[HSE06-D3(BJ)//r2SCAN+rVV10] hydroxylated α-Al2O3(0001), with 15.3 bridging OH per nm², reaction O-H* + GeMe4 → O-GeMe3* + CH4 (first ligand exchange), 1.37 nm² cell (remark: r2SCAN+rVV10 missed its lab check on barriers): activation barrier (from the adsorbed state) = 2.56 eV, transition-state energy (relative to the separated reactants) = 2.02 eV, reverse barrier (from the adsorbed products) = 1.58 eV, overall barrier (largest rise from any state to a later one, desorption included) = 2.56 eV
[PBEsol ΔSCF on r2SCAN+rVV10 geometries] bare (001) surface of monoclinic HfO2, surface Hf atom (bonded to 5 O, and to 2 F of the adsorbate; 0.9 Å below the adsorbate-free surface's top heavy atom) beside intact adsorbed MoF6, adsorbate coverage of 0.95 per nm² (remark: its lab check passed, but had no case like this; the surface is metastable, as it has a lower form; partly dissociated, with a bond stretched by over 18%; its calibration, in a metal, may not carry over; at best metastable, as a reacted form is lower; a bond of the surface opens; less sure for a transition metal in a compound): core-level Hf 4f7/2 binding energy (from the vacuum level of the adsorbate-free surface, calibrated to one measured line) = 22.25 eV
[HISS] an O vacancy in amorphous Ga-Sn oxide (Ga:Sn = 1:1), mean over sites (remark: a learned potential made the glass; not checked against measurements; some of its traps are shallow in r2SCAN, and may ionise in a larger cell; at some sites another trap is over 1 eV lower): transition level below conduction band (+2/0) = 0.24 eV, transition level below conduction band (+2/0, after any downhill hop at each charge) = 0.16 eV, transition level below conduction band (+2/0, with both charges kept at one site) = 0.49 eV
[PBEsol ΔSCF on r2SCAN geometries] tetragonal ZrSiO4 (zirconium silicate) (space group I41/amd), pair made of substitutional lanthanum on the zirconium site and substitutional phosphorus on the silicon site, charge 0, atom: P with 4 O at 1.53 to 1.55 Å, part of the defect (remark: such values missed their lab check, which had only other elements): core-level P 2p binding-energy shift (relative to P on Si's site at charge +1) = -0.43 eV